Calculated properties

monoclinic PtNiO3 in C2/m, #12 by r2SCAN+U -> density 8.98 g/cm³, energy above competing phases 126 meV/atom
orthorhombic Fe2WB2 in Cmmm, #65 by Meep, on r2SCAN -> contrast of the mask's dense lines 93.7 %, mask's difference in best focus between two pitches 6.9 nm
orthorhombic Ni6Dy3CaP6O2 in Pmma, #51 by r2SCAN -> bulk modulus 125 GPa
monoclinic CdBeAs4 in Pc, #7, (111) face by r2SCAN+rVV10 (remark: may be polar) -> surface energy 0.74 J/m²
trigonal BiTlBa in P3m1, #156 by r2SCAN+rVV10 -> shear modulus 14 GPa, Young's modulus 37 GPa
Ge2Se3 in Cmcm by r2SCAN+rVV10 -> formation energy -0.24 eV per atom
hexagonal AlB3O6 in P6_3/m, #176 by r2SCAN -> theoretical band gap 6.95 eV
CaIrSi in Pnma, spin-orbit: if heavy by Ziman's formula (on r2SCAN's electron-phonon coupling, with PBEsol's spin-orbit correction) -> rise of the phonon-limited resistivity with temperature at 300 K in r2SCAN, with any correction for spin-orbit coupling 0.373 % per K
trigonal BiCo2Ta2KSb2 in P3m1, #156 by r2SCAN -> density 8.81 g/cm³, energy above competing phases 161 meV/atom, cohesive energy 4.38 eV/atom
tetragonal Al2GaMg in P4/mmm, #123 by r2SCAN+rVV10 -> shear modulus 35 GPa, Young's modulus 90 GPa
monoclinic Ga2Pt2O7 in C2/m, #12 by r2SCAN -> magnetic moment 0.00 μB per atom
tetragonal Au3CuH in P4/nmm, #129 by r2SCAN -> theoretical band gap 0.00 eV